cuspidine-type Ga$_2$Gd$_4$O$_9$; r2SCAN; C$_{46}$: 2.8 GPa
PrSn2 (Cmmm); r2SCAN; C$_{44}$: 33.4 GPa; C$_{55}$: 49.9 GPa; C$_{66}$: 32.7 GPa
Ba2Rh3IrGe4 (P-4m2); r2SCAN; C$_{11}$: 167 GPa; C$_{12}$: 68.6 GPa; C$_{13}$: 48.5 GPa; C$_{33}$: 69.1 GPa; C$_{44}$: 46.1 GPa; C$_{66}$: 75.3 GPa
monoclinic BiLa$_2$O$_5$ (#5); r2SCAN; C$_{44}$: 23.9 GPa; C$_{55}$: 42.0 GPa; C$_{66}$: 27.3 GPa; C$_{15}$: -4.2 GPa; C$_{25}$: -2.1 GPa; C$_{35}$: -10.4 GPa
triclinic C$_8$H$_{10}$BaN$_4$O$_8$ (#2); r2SCAN+rVV10; C$_{45}$: -7.4 GPa; C$_{46}$: 13.0 GPa; C$_{56}$: -6.3 GPa
monoclinic BiY$_6$As$_2$P$_3$ (#12); r2SCAN; C$_{46}$: -8.8 GPa
hexagonal Zn$_6$Mg$_6$Ca (#191); r2SCAN; C$_{11}$: 105 GPa; C$_{12}$: 37.9 GPa; C$_{13}$: 23.5 GPa; C$_{33}$: 115 GPa; C$_{44}$: 32.5 GPa
orthorhombic Bi$_2$BaS$_4$ (#63); r2SCAN+rVV10; C$_{11}$: 108 GPa; C$_{12}$: 45.8 GPa; C$_{13}$: 37.0 GPa; C$_{22}$: 81.0 GPa; C$_{23}$: 52.6 GPa; C$_{33}$: 86.0 GPa